Simulation summary

## GaAl3B2AsP5 (Cm)
r2SCAN+rVV10 results
remark: doubtful: it includes the strain energy of another functional's geometry
enthalpy of mixing ΔH_mix from the Cm end members GaAl3B2P6 and GaAl3B2As6: -6.085 meV atom⁻¹

## Al3As4B2GaP2 (Cm)
r2SCAN+rVV10 results
remark: doubtful: it includes the strain energy of another functional's geometry
enthalpy of mixing ΔH_mix from the Cm end members GaAl3B2P6 and GaAl3B2As6: 5.265 meV atom⁻¹